[RPBE//rev-vdW-DF2] reaction Ru(EtCp)2* + O* → Ru(cyclo[C(CH2CH3)CCHCHCH])(EtCp)* + OH* on Ru(10-15) precovered with 5.9 O per nm², in-plane cell area 1.69 nm² (remark: the search may have missed a lower arrangement of the layer; the clean surface's cell may differ in width): ΔΔE_TS (covered − clean, each vs. gas phase) = 2.37 eV
[rev-vdW-DF2] the reaction Rh(MeCp)(chd)* → Rh(cyclo[CH2CHCHCHCHCH])(MeCp)* + H* on Rh(111) precovered with 7.6 O per nm², 1.57 nm² cell, chd: 1,3-cyclohexadiene (remark: this method missed its lab check on clean surfaces' barriers; the layer has a lower arrangement that the search missed; the layer rearranges into a higher form than its reference, and a lower one may exist; the search may have missed a lower arrangement of the layer; it binds differently on the clean surface): ΔΔE_TS (covered − clean, each vs. gas phase) = 0.09 eV